First-principles data

| formula | space group | case | method | remark | result |
|---|---|---|---|---|---|
| clean Re(0001) surface | - | surface Re atom (bonded to 9 Re, and to Si of the adsorbate; level with the adsorbate-free surface's top heavy atom; one of 2 alike) beside the adsorbed product of the step SiMe3(NMe2) → SiMe3* + NMe2*, coverage 0.95 per nm² | r2SCAN on r2SCAN+rVV10 geometries | the product may have lower forms | Q_Bader of Re (ground state) -0.10 e; Q_Bader of Re (final state, incl. core-hole charge) -0.59 e; range (max − min) of Re 4f7/2 shifts over like atoms in the initial-state approximation 0.13 eV |
| tantalum(III) nitride | P-6m2 | (10-10) cleavage through a layer of substitutional Re on Ta sites, WC-type structure, 2.95 Re per nm² or 1 per 4 primitive cells of the plane, neutral cell, cut between atomic planes 1.70 Å apart, with N outermost on one side and Ta on the other, with Re in the crystal before cleaving | r2SCAN | r2SCAN probably overstates the clean faces' magnetism | net Bader charge of rhenium 0.91 e; d_min(Re-N) 2.218 Å; elongation along the sheet normal -0.02 Å |